## Ga₂Y, thin (112̄0)-oriented layer, thickness ≈ 8 Å
GGA-PBE results
WF: 4.28 eV